Simulation summary

Compound & Space group & System & Method & Remark & WF [eV] & lab value \\
\hline
LiAuSn & - & film with its surfaces parallel to the (10-10) planes, about 8 Å thick, with Sb for the outermost Sn & RPBE & doubtful & 4.28 & - \\
Mg2SnSiN4 & I-4 & (100) surface, 7.1 Å film & DFT-PBEsol & - & 5.44 & - \\
MoSe$_2$ & - & Nb$_\text{Mo}$ in a sheet, 25% Nb & DFT-PBE & - & 5.48 & - \\
lautite (CuAsS) & Pnma & (001) surface plane, 8.2 Å film & DFT-PBEsol & - & 4.86 & - \\
SiC & P6$_3$/mmc & (10-10) surface plane, 9.9 Å film & PBE+rVV10L & - & 6.06 & SiC (phase not stated): work function = 3.5 eV (effective Richardson value, thermionic emission) \\
W$_2$MoSi$_6$ & C222 & (001) surface plane, 6.6 Å film & DFT-PBEsol & - & 4.35 & - \\
Si$_2$CGe & P3m1 & (11-20) surface plane, 5.1 Å film & DFT-PBEsol & - & 4.98 & - \\
GdPt3 & - & (111) film, about 9 Å thick, with La for the outermost Gd & DFT-r2SCAN & - & 3.24 & - \\
IrO$_2$ & P4$_2$/mnm & (001) surface plane, 7.9 Å film & DFT-PBEsol & - & 5.06 & - \\
PtPdGeSi & Pmc2$_1$ & (010) surface plane, 18.3 Å film & revPBE & - & 4.00 & - \\
PdSn & - & film with its surfaces parallel to the (100) planes, about 9 Å thick & DFT-PBE & - & 4.26 & - \\
ordered W$_{0.5}$Mo$_{0.5}$ & Cmmm & (010) surface plane, 9.0 Å film & DFT (LDA) & - & 4.65 & - \\
Ga3Sn & - & (010) film, about 8 Å thick (on the ordered crystal's own axes), with Ge for the outermost Sn & DFT-PBEsol & - & 4.47 & - \\
TiGeSi & Fdd2 & (100) surface plane, 4.9 Å film & DFT-r2SCAN & - & 4.73 & - \\
B2 MgAu & Pm-3m & (110) surface, 4.6 Å film & DFT-PBEsol & - & 3.98 & - \\
CoAgCu & P2$_1$/m & (010) surface plane, 4.0 Å film & DFT-PBE & - & 4.31 & - \\